First-principles data

Within r²SCAN+D3(BJ), NbW3Se2S6 (space group Pm) is found to have a N(E) within ~0.4 eV of EF of 0.341 states/eV per atom.
A sheet of Janus PtSSe (space group P3m1) (3 layers) was studied in DFT-LDA (remark: doubtful), where its workfunction equals 5.82 eV.
CoAgCu (space group P2₁/m, no. 11) was studied in MACE-MPA-0 (machine-learned potential), where its V/N equals 13.9 Å³ per atom.
The (100) facet of B27 titanium monosilicide (slab thickness = 12.9 Å) was studied in PW91, where its theoretical VBM–CBM gap equals 0.00 eV. As measured, bulk TiSi (Pnma) has a band gap of 0 eV (metallic, no gap).
The (010) surface of BaAu2PbO4 (space group C2/m) (7.6 Å film) was studied in revPBE, where its electron affinity χ equals 4.16 eV.
The (001) facet of Ba₂HfO₄ (space group I4/mmm, no. 139) (slab thickness = 6.8 Å) was studied in DFT (PBE), where its average nearest-neighbor distance equals 2.324 Å, its film thickness t from the outermost nuclear positions equals 4.177 Å and its minimum interatomic distance equals 2.089 Å.
Within PBE+D3(BJ), a free-standing 2D crystal of SnPtS₂Se₂ (space group C2/m, no. 12) (2-layer) is found to have a cleaving energy of 0.46 J m⁻².
Within PET-OMat-S (machine-learned potential), Cd on the Ga site in ZnAlGaSe₄ (space group I-4, no. 82) (1/5 substitution) is found to have a substitution energy of 0.82 eV.
The (0001) surface of C40 VSi2 (space group P6422) (6.4 Å film) was studied in r2SCAN meta-GGA (remark: doubtful: it includes the strain energy of another functional's geometry), where its γ_surf equals 2.10 J m⁻².
Within r²SCAN+rVV10, 2H-WSSe (space group P63mc) (remark: doubtful: it includes the strain energy of another functional's geometry) is found to have an enthalpy of formation of -0.77 eV/atom.
Within DFT (PBEsol), the (11-20) facet of Zn₃SSe₂ (space group P3m1, no. 156) (slab thickness = 4.0 Å) is found to have an IP of 5.97 eV.
Within RPBE, the (110) facet of CrAu₄ (space group I4/m, no. 87) (slab thickness = 4.6 Å) is found to have a magnetic moment of 0.85 μ_B/atom.
Within GFN1-xTB (tight binding), ordered Si₀.₅Ge₀.₅ (space group Fm-3m, no. 225) is found to have a longitudinal sound velocity vl (polycrystalline) of 6.043 km/s, a speed of sound (shear waves, polycrystal) of 3.048 km/s and a Debye temperature from elastic wave velocities of 385.6 K.
The (100) facet of Al₅N₃As₂ (space group I-4m2, no. 119) (slab thickness = 7.1 Å) was studied in r²SCAN+rVV10 (remark: doubtful: it includes the strain energy of another functional's geometry), where its γ_surf equals 1.16 J m⁻².
Within DFT-LDA, Sb on the Pb site in TiPbS₂Se₂ (space group P3m1, no. 156) (1/4 substitution) is found to have a N(E) within ~0.4 eV of EF of 0.436 states/eV per atom.
The (110) facet of CoNi₂Cu₃ (space group Pmmm, no. 47) (slab thickness = 4.1 Å) was studied in DFT (PBEsol), where its workfunction equals 5.02 eV.